According to r2SCAN+rVV10, RbMgCl3 (space group P63/mmc) (remark: without LO-TO splitting) has a top optical phonon of 375 cm-1.